Simulation summary

## Rb₃Te₄V (space group I4̄3m, No. 217)
r²SCAN+D3(BJ)-ATM results
hole conductivity effective mass (directional harmonic mean): 0.782 m_0

## BrI₂ (space group C2, No. 5), +1% strain applied along the [100] axis
SOGGA results
remark: doubtful
hole conductivity effective mass (directional harmonic mean): 0.973 m_0

## C2H2N4O12 (space group P21/c)
r²SCAN+D3(BJ) results
remark: doubtful
hole conductivity effective mass (directional harmonic mean): 4.001 m_0

## BiFPbSe₂ (space group P4/nmm, No. 129)
r²SCAN results
remark: doubtful
hole conductivity effective mass (directional harmonic mean): 0.211 m_0

## TeZn (space group P6₄22, No. 181), external pressure of 4 GPa
TASK results
hole conductivity effective mass (directional harmonic mean): 0.331 m_0
lab value: TeZn (zincblende, F-43m) at ambient pressure: hole mass 0.68 m_e (300 K)

## BeMg4Se3Te2 (space group Imm2)
GGA-PBEsol results
remark: doubtful
hole conductivity effective mass (directional harmonic mean): 0.751 m_0

## C₁₂H₄N₂Te₂ (space group P1̄, No. 2)
vdW-DF-cx results
remark: doubtful
hole conductivity effective mass (directional harmonic mean): 3.303 m_0

## CdMg₂O₄Sn (space group Pmm2, No. 25)
LMBJ results
hole conductivity effective mass (directional harmonic mean): 2.586 m_0

## Bi₂O₁₀Te₃ (space group C2/c, No. 15), (001) in-plane biaxial strain of -0.75%
GGA-PBEsol results
hole conductivity effective mass (directional harmonic mean): 1.462 m_0
strain energy: 0.556 meV atom⁻¹
⟨σ_∥⟩ (tension positive): -0.483 GPa

## Cu3AuS2 (space group R32), +3% uniaxial strain along [0001]
mBJ results
hole conductivity effective mass (directional harmonic mean): 1.816 m_0

## Mg5BeS3Se3 (space group P3m1)
r²SCAN results
hole conductivity effective mass (directional harmonic mean): 0.762 m_0

## anatase-type O₂Zr
DFT-LDA results
remark: doubtful
hole conductivity effective mass (directional harmonic mean): 1.186 m_0

## BaCaNH (space group P63mc)
r²SCAN results
hole conductivity effective mass (directional harmonic mean): 1.940 m_0

## CCaFO₃Rb (space group P6̄m2, No. 187)
r²SCAN results
remark: doubtful
hole conductivity effective mass (directional harmonic mean): 1.607 m_0

## CaIn₂Te₄ (space group I422, No. 97), (001) in-plane biaxial strain of -4.5%
TASK results
hole conductivity effective mass (directional harmonic mean): 0.446 m_0

## CsLaO₂ (space group R3̄m, No. 166)
r²SCAN results
hole conductivity effective mass (directional harmonic mean): 1.071 m_0